Simulation summary

Formula & Symmetry & Theory & Result & experiment \\
\hline
cubic YbLuAu$_{2}$ & Fm$\bar{3}$m, No. 225 & PBE & density 13.62 g/cm³; energy above competing phases 24 meV/atom; cohesive energy 3.83 eV/atom; states at Fermi level 0.95 per eV per atom & - \\
orthorhombic SrNiPd$_{4}$As$_{3}$ & Cmcm, No. 63 & r²SCAN & density 8.31 g/cm³; cohesive energy 4.11 eV/atom; states at Fermi level 0.38 per eV per atom & - \\
monoclinic GdCd$_{4}$O(BO$_{3}$)$_{3}$ & Cm, No. 8 & PBE & density 5.92 g/cm³; energy above competing phases 5 meV/atom; cohesive energy 5.15 eV/atom & - \\
monoclinic Tl$_{2}$AgCuS$_{2}$ & P2/m, No. 10 & optB86b-vdW & density 7.41 g/cm³ & - \\
tetragonal holmium chromate (HoCrO$_{4}$) & I4$_{1}$/amd, No. 141 & PBE & density 5.85 g/cm³; energy above competing phases -44 meV/atom; states at Fermi level 0.74 per eV per atom & - \\
Cs2Zn3N2S & P21 & r²SCAN & density 4.33 g/cm³; energy above competing phases 79 meV/atom; cohesive energy 2.69 eV/atom & - \\
monoclinic calcium gallate (CaGa$_{2}$O$_{4}$) & P2$_{1}$/m, No. 11 & r2SCAN+rVV10 & density 4.96 g/cm³; energy above competing phases 28 meV/atom; cohesive energy 5.31 eV/atom & - \\
orthorhombic MgSiN2 & Pna21 & PBE & density 3.08 g/cm³; energy above competing phases -208 meV/atom; cohesive energy 5.30 eV/atom & density = 3140 kg/m³ (ceramic, 300 K) \\
HfWNi2Ir4 & Amm2 & r²SCAN & density 18.40 g/cm³; cohesive energy 6.98 eV/atom; states at Fermi level 0.59 per eV per atom & - \\
orthorhombic Ba$_{4}$FeO$_{5}$ & Cmcm, No. 63 & PBE+U & density 5.67 g/cm³ & - \\
Ca4UO5 & I4/m & r2SCAN+U & density 5.54 g/cm³; energy above competing phases 164 meV/atom; states at Fermi level 0.19 per eV per atom & - \\
NiFe2VO6 & C2 & r²SCAN & density 5.36 g/cm³; energy above competing phases 59 meV/atom; cohesive energy 5.41 eV/atom & - \\
PdRb2I5 & P4/mmm, tetragonal & r²SCAN & density 4.33 g/cm³; energy above competing phases 14 meV/atom; cohesive energy 2.46 eV/atom & - \\
tetragonal YPaBr$_{8}$ & I$\bar{4}$, No. 82 & r2SCAN+rVV10 & density 5.47 g/cm³; energy above competing phases 29 meV/atom; cohesive energy 4.07 eV/atom & - \\
orthorhombic BaYAgSe$_{3}$ & Cmcm, No. 63 & r2SCAN+rVV10 & density 5.92 g/cm³; energy above competing phases -22 meV/atom; cohesive energy 4.79 eV/atom & - \\
Sr2As2O3Se2 & C2/c & r²SCAN & density 4.56 g/cm³; energy above competing phases 43 meV/atom; cohesive energy 4.36 eV/atom & - \\